[RPBE on rescaled r²SCAN geometries] Al (aluminium) [Fm-3m, cubic], (111) cleavage through a layer of substitutional Ge on Al sites, Γ_Ge = 3.63 nm⁻² (1 per 4 primitive 2D cells), cell charge q = 0, cleaved between atomic planes spaced by 2.30 Å (remark: the same calculation in r2SCAN missed its lab check): change in relaxed ideal work of fracture per Ge atom (energy at the new surface minus that in the bulk, negative if embrittling) = -0.35 eV, relative shift of the relaxed separation work from the pure-crystal value = -12.9 %
[RPBE on rescaled PBEsol geometries] Fe (elemental iron) [Im-3m, cubic], (110) cleavage through a layer of substitutional Ge on Fe sites, Γ_Ge = 4.55 nm⁻² (1 per 4 primitive 2D cells), cell charge q = 0, cleaved between atomic planes spaced by 1.97 Å (remark: the same calculation in PBEsol missed its lab check): change in relaxed ideal work of fracture per Ge atom (energy at the new surface minus that in the bulk, negative if embrittling) = -1.12 eV, relative shift of the relaxed separation work from the pure-crystal value = -17.5 %
[DFT (r2SCAN)] Si [Fd-3m], cleavage through a sheet of Ge on Si sites in the (100) plane, 1.69 Ge per nm² or 1 per 4 primitive cells of the plane, neutral cell, cut between atomic planes 1.36 Å apart (remark: not checked against measurements): change in relaxed ideal work of fracture per Ge atom (energy at the new surface minus that in the bulk, negative if embrittling) = -0.36 eV, relative shift of the relaxed separation work from the pure-crystal value = -3.3 %, relaxed work of separation W_sep (both surfaces combined) = 2.83 J/m2
[r²SCAN on rescaled PBEsol geometries] Co (cobalt metal) [P63/mmc, hexagonal], (0001) cleavage through a layer of substitutional Ge on Co sites, Γ_Ge = 4.78 nm⁻² (1 per 4 primitive 2D cells), cell charge q = 0, cleaved between atomic planes spaced by 1.98 Å (remark: the same calculation in PBEsol missed its lab check): change in relaxed ideal work of fracture per Ge atom (energy at the new surface minus that in the bulk, negative if embrittling) = -1.18 eV, relative shift of the relaxed separation work from the pure-crystal value = -20.3 %